CuAl2AsSe2 in I-4m2 / HSE06 / calculated direct band gap 1.83 eV / calculated Eg (with SOC) 1.77 eV
CdAs2O6 in P-31m, no. 162 / HSE06 / calculated direct band gap 4.72 eV